First-principles data

crystal  symmetry  functional  remark  result
CsIF6  R-3m  DFT-r2SCAN  doubtful: two programs disagree under PBEsol  volume 20.3 Å3/atom
HgMgS2  Pmn21  LDA+SOC  -  largest normal-mode wavenumber at the simulation cell's Brillouin-zone center 358.1 cm-1
BaZn2GeSn  I4mm  DFT-PBEsol  -  c-axis resistivity–mean free path product 43.58 10⁻¹⁶ Ω m²
CuPdScY  Amm2  DFT-HSE06  -  calculated bandgap 0.00 eV